DFT results

Crystal, Case, Method, Remark, Result
interstitial O near the interface of SiO2 on the polar faces of 4H-SiC, "0.6 Å into the amorphous SiO2 from interface 2, the C face, (000-1), of 4H-SiC against SiO2, bonded to 1 C + 2 Si at charge +2, bonded to 2 Si at charge -2", HSE, one site in one model; a metastable level; its depth differs with its charge; this method missed its lab check; includes rebonding, vertical charge transition level (charge +2 to +1) above the valence-band maximum of 4H-SiC 1.42 eV; reorganisation energy released in charge state +1 after vertical charge transition from +2 0.85 eV; mass-weighted displacement ΔQ between charge states +2 and +1 4.8 amu^½ Å
interstitial carbon near the 4H-SiC(0001)/Al2O3 interface, "4H-SiC(0001) Si-face/Al2O3 interface 1, site 4.4 Å on the 4H-SiC side, 1 C and 2 Si bonds at charge +2 vs. 1 C and 3 Si bonds at charge -2", HSE, one site in one model; this method missed its lab check; includes rebonding, vertical charge transition level (charge 0 to -1) above the valence-band maximum of 4H-SiC 3.32 eV; reorganisation energy released in charge state -1 after vertical charge transition from 0 1.07 eV; vertical charge transition level (charge -1 to 0) above the valence-band maximum of 4H-SiC 1.28 eV; reorganisation energy released in charge state 0 after vertical charge transition from -1 0.97 eV; mass-weighted displacement ΔQ between charge states 0 and -1 5.3 amu^½ Å